Computed values

| Compound | Case | Theory | Remark | Nearest-neighbour Br–Al distance, charge state +2 [Å] | off-centre displacement of the Br atom at charge +2 [Å] | Nearest-neighbour Br–Al distance, charge state 0 [Å] | off-centre displacement of the Br atom at charge 0 [Å] | Nearest-neighbour Br–Al distance, charge state -1 [Å] | off-centre displacement of the Br atom at charge -1 [Å] |
|---|---|---|---|---|---|---|---|---|---|
| wurtzite aluminum nitride | Br dopant on a N site | DD-RSH-CAM | this charge state isn't settled | 2.34 | 0.11 | 2.35 | 0.12 | 2.36 | 0.08 |